Calculated properties

inward diffusion of O at the Si-terminated hexagonal MoSi2(10-11) surface, 1.4 O atoms/nm², from its most stable site up to 2.15 Å deep to that 2.15 to 4.3 Å deep / r2SCAN+rVV10 on rescaled rev-vdW-DF2 geometries (remark: not checked against measurements; a host atom moved far off its site; not the effective barrier, as the route passes a lower minimum that would trap the atom) / transition-state energy relative to the initial state, excluding zero-point energy 1.35 eV
outward diffusion of P at the Ni/Si-terminated NiSi(111) surface, axes b < a < c, 1.3 P atoms/nm², from its most stable site up to 2.15 Å deep to that on the surface / BEEF-vdW on rescaled rev-vdW-DF2 geometries (remark: not checked against measurements; metastable, as a structure with a displaced host atom lies over 1 eV lower; the saddle leads to a state with a displaced host atom; not the effective barrier, as the route passes a lower minimum that would trap the atom) / transition-state energy relative to the initial state, excluding zero-point energy 0.03 eV
outward diffusion of Cl at the Si/Ti-terminated C54-TiSi2(131) surface, axes a < b < c, 1.4 Cl atoms/nm², from its most stable site 2.15 to 4.3 Å deep to that on the surface / rev-vdW-DF2 (remark: not checked against measurements; a host atom moved far off its site; metastable, as a structure with a displaced host atom lies over 1 eV lower; the saddle leads to a state with a displaced host atom; not the effective barrier, as the route passes a lower minimum that would trap the atom) / transition-state energy relative to the initial state, excluding zero-point energy 0.05 eV